Calculated properties

GdLa3O in P4/mmm was studied in DFT-PBEsol, where its bulk modulus equals 55 GPa.